DFT results

a-SiO2 (4.1 Si-CH3/nm²), etch step (*O)2Si(CH3)2 + HF(g) + HF(g) → (*O)2SiF(CH3) + CH4(g) + HF(g) (HF replacing CH3, with a second HF as the proton's relay), at the Si that starts bonded to O at 1.64, O at 1.65, C at 1.84 and C at 1.85 Å, whose 1.85 Å bond breaks, 1.45 nm² cell by HSE06-D3(BJ)//r2SCAN+rVV10 (remark: may include the release of crowding strain; one patch of a glass that a learned potential made; one site of one small amorphous model) → computed thin-slab band gap including surface states after the reaction step and removal of any gaseous product 7.45 eV, vacuum-referenced energy of the slab's highest occupied state after reaction and desorption of any volatile product -8.58 eV, bottom of the slab's unoccupied states relative to vacuum at the end of the step, with any evolved gas removed -1.13 eV
amorphous Si3N4 surface with 4.3 F/nm² and 4.3 NH/nm², etch step (*N)SiF3 + COF2(g) → *N(COF) + SiF4(g) (COF2 breaking the last Si-N back bond; once the site has reacted with 2 HF), at the Si that starts bonded to F at 1.57, F at 1.58, F at 1.58 and N at 1.67 Å, whose 1.67 Å bond breaks, 1.16 nm² cell by HSE06-D3(BJ)//r2SCAN+rVV10 (remark: its edge-sharing tetrahedra may be unusually reactive; one patch of a glass that a learned potential made; one site of one small amorphous model; the surface is metastable, as it has a lower form) → computed thin-slab band gap including surface states after the reaction step and removal of any gaseous product 5.09 eV, vacuum-referenced energy of the slab's highest occupied state after reaction and desorption of any volatile product -7.38 eV, bottom of the slab's unoccupied states relative to vacuum at the end of the step, with any evolved gas removed -2.29 eV